Calculated properties

r2SCAN+rVV10 run on bare GaN(10-10), Cl atom (bonded to Ga of the surface) of reacted SiCl4 (split into Cl3Si (on Ga and N) and Cl (on Ga)), coverage 1.01 per nm² (remark: other products may be lower) finished: d(Cl–Ga_surf) = 2.17 Å, height h above the top non-H atom of the adsorbate-free slab = 2.1 Å